DFT results

DFT (r2SCAN) run on low-density amorphous InGaZnO4 (5.24 g/cm³), O atom (bonded to 1 In, 1 Ga and 1 Zn; 3.26 Å from the defect) at an O vacancy holding one H (charge +1; as H on metal; the missing O was bonded to 1 Ga and 2 Zn; nearest metals Ga at 1.9 Å, Zn at 2.1 Å, Zn at 2.2 Å, Zn at 3.0 Å and Ga at 3.0 Å) (remark: not checked against measurements; a learned potential made the glass; includes a lasting rearrangement of the glass; without the cell's charged background, about 0.2 eV higher per unit of positive charge; with the core hole its sign may differ) finished: O 1s binding energy shift in the initial-state approximation, relative to the O mean in the pristine film = 0.00 eV, defect-induced initial-state shift in the O 1s binding energy of the same atom = 0.46 eV